amorphous oxide with a metal composition of In:Ga:Zn = 10:1:1, O atom (bonded to 4 In; 2.66 Å from the defect) (the higher in coupling of 2 such) at an O vacancy holding one H (charge -1; as H on metal; the missing O was bonded to 4 In; nearest metals In at 1.7 Å, In at 1.9 Å, In at 2.2 Å, In at 3.1 Å and In at 3.7 Å) by HSE06 on r2SCAN geometries (remark: such values missed their lab check; a learned potential made the glass; it may ionize in a larger cell; metals trap two of the electrons, and in HSE06 such forms are almost never as stable as charge +1) -> ¹⁷O quadrupolar coupling constant C_Q 2.74 MHz